First-principles data

When Br substituting for Se (next to 1 Ta and 2 W) in a sheet of TaWS2Se2 (1 in 12) is calculated with r²SCAN+SOC (remark: doubtful: it includes the strain energy of another functional's geometry), the energy of substitution is -0.06 eV.
We ran HSE06 hybrid DFT on the (010) surface of orthorhombic TiNb2Mo3 [Cmm2] (9.0 Å film) and found that its E_vac − EF is 4.60 eV.
We ran SCAN on Sr substituting for Rb (next to 3 Bi and 6 K) in Rb2K4SbBi [P-6m2] (12.5% Sr) (remark: doubtful: the moment doesn't fit the electron count, so bands are partly filled on this k-mesh) and found that its total magnetic moment per cell is 0.750 μ_B and its maximum spin magnetic moment on a single atom is 0.044 μ_B.
When neutral Y on the Sc site in rhombohedral YScO2 [R-3m] (28-atom cell) is calculated with HSE06 hybrid DFT, the calculated highest occupied to lowest unoccupied eigenvalue gap is 0.000 eV.
We ran HSE06 hybrid DFT on chalcopyrite CdSnP2 [I-42d] and found that its calculated widest gap in the density of states around EF is 1.174 eV and its calculated highest occupied to lowest unoccupied eigenvalue gap is 1.174 eV. Experimentally, it has a band gap of 1.17 eV (chalcopyrite, 298 K, direct).
We ran r2SCAN meta-GGA on the neutral P self-interstitial in tetragonal CaPt3P [I4mm] (25-atom cell) and found that its DOS within ~0.4 eV of EF is 0.419 states/eV per atom.
When neutral Ge on the Zr site (site 1 of 2) in orthorhombic Zr2TiGeO8 [Cmm2] (24-atom cell) is calculated with HSE06 hybrid DFT, the mean outward displacement of first-shell atoms from the defect site is -0.131 Å and the maximum change in position of a host atom is 0.198 Å.
When a neutral Rh vacancy in VRh3 [P63/mmc] (24-atom cell, V-rich) is calculated with DFT-LDA (remark: doubtful: it includes the strain energy of another functional's geometry), the energy of formation is 2.51 eV.
When the (100) surface of Sr4Au2N [I4/mmm] (7.6 Å film) is calculated with r2SCAN meta-GGA, the average distance from each atom to its closest neighbor is 2.710 Å, the film thickness (nucleus to nucleus) is 5.670 Å and the min. internuclear distance is 2.516 Å.
When Ni substituting for Cu in HfCu4Al [F-43m] (1 in 16) is calculated with HSE06 hybrid DFT, the DOS within ~0.4 eV of EF is 0.322 states/eV per atom.
We ran HSE06 hybrid DFT on a Si-on-Ge substitution in tetragonal Sr3GeO5 [I4/mcm] (1 in 4) and found that its calculated widest gap in the density of states around EF is 4.630 eV and its calculated highest occupied to lowest unoccupied eigenvalue gap is 4.630 eV.
We ran DFT (PBEsol) on the (001) surface of orthorhombic FeSb2 [Pnnm] (6.2 Å film) (remark: doubtful) and found that its E_vac − EF is 4.32 eV.
When monoclinic GaAl2Sb3 [Cc] is calculated with HSE06 hybrid DFT, the calculated min. direct gap is 1.560 eV.
We ran HSEsol on the (110) surface of Ti4Ga5Sn [P4/m] (17.9 Å film) and found that its calculated band-gap energy is 0.00 eV.
We ran r2SCAN meta-GGA on an Au-on-Pd substitution in rhombohedral RhPd3As8 [R-3] (1 in 6) and found that its DOS within ~0.4 eV of EF is 0.258 states/eV per atom.
We ran rev-vdW-DF2 on monoclinic Ge6TeSeS4 [Cm] and found that its atomic volume is 23.3 Å^3/atom.
When the (001) surface of tetragonal Nb2VAu2 [I4/mmm] (7.6 Å film) is calculated with DFT (PBEsol), the E_vac − EF is 4.89 eV.
We ran DFT (PBEsol) on the (11-20) surface of Ca2MgS3 [P-3m1] (9.7 Å film) and found that its ionization potential (IP) is 4.49 eV.
We ran DFT (PBEsol) on Se substituting for Te in Sn4Sb3Te [Cmmm] (1 in 4) and found that its DOS within ~0.4 eV of EF is 0.476 states/eV per atom.
We ran r2SCAN meta-GGA on a neutral Fe vacancy defect (next to 4 Fe, 3 Ga and 1 Ir) in rhombohedral Fe6IrGa [R-3m] (32-atom cell) and found that its DOS within ~0.4 eV of EF is 0.487 states/eV per atom, its spin polarization near the Fermi level is -24.99 %, its total magnetic moment per cell is 66.41 μ_B and its maximum spin magnetic moment on a single atom is 3.031 μ_B.
When the (11-20) surface of rhombohedral ZnHfN2 [R-3m] (5.0 Å film) is calculated with r2SCAN meta-GGA, the γ_surf is 1.67 J/m^2.
When tetragonal SrAuCuSi2 [I-4m2] is calculated with DFT (PBEsol), the compression modulus is 97 GPa.
We ran HSE06 hybrid DFT on a Cd-on-Zr substitution (15-fold site) in Mn5Si3-type Zr5Si3 (1 in 20) and found that its energy of substitution is 2.10 eV.
We ran DFT (PBEsol) on Ni substituting for Cu in NbRh2Cu [P4/mmm] (1 in 8) and found that its DOS within ~0.4 eV of EF is 0.326 states/eV per atom.